First-principles data

Formula & Space group & Case & Theory & Ionization energy [eV] \\
\hline
BaPuO3 & Pnma & (010) surface, ending in O over Pu, from the bulk band edges & HSE06 & 4.19 \\
ordered Cd$_{0.5}$Zn$_{0.5}$Te & #122 & (101)-oriented surface, half a layer of Te termination above Zn, from the bulk band edges & r2SCAN+rVV10 & 5.87 \\
nickel(II) sulfate & #63 & (110)-oriented surface, half a layer of Ni termination above O, from the bulk band edges & r2SCAN+U & 7.55 \\
BaPt2S3 & P41212 & (001) surface, ending in S (out of BaS3) over 2 Pt, from the bulk band edges & r2SCAN & 5.68 \\
gamma-Y2Si2O7 & P21/c & (011) surface, ending in YO over O, from the bulk band edges & r2SCAN & 6.29 \\
copper cadmium indium sulfide CuCd$_2$InS$_4$ & #121 & (001)-oriented surface, half a layer of Cd termination above 2 S, from the bulk band edges & r2SCAN & 4.74 \\
Rb4B9S9 & P-1 & (1-10) surface, ending in S over Rb, from the bulk band edges & HSE06 & 5.60 \\
Ag$_2$Te$_4$O$_{11}$ & #2 & (010)-oriented surface, half a layer of O termination above half a layer of O and O, from the bulk band edges & HSE06 & 8.14 \\
NbS$_2$F$_2$ & #2 & (10-2)-oriented surface, half a layer of S termination above half a layer of S and F, from the bulk band edges & HSE06 & 6.22 \\
GeAs$_2$Se$_4$ & #166 & (10-14)-oriented surface, half a layer of Ge termination above Se, from the bulk band edges & r2SCAN+rVV10 & 4.99 \\
gadolinium oxyfluoride & #166 & (0001)-oriented surface, F termination above Gd, from the bulk band edges & HSE06 & 7.36 \\
W$_3$Te$_2$Se$_4$ & #187 & (0001)-oriented surface, Se termination above W, Se and Te, from the bulk band edges & HSE06 & 4.94 \\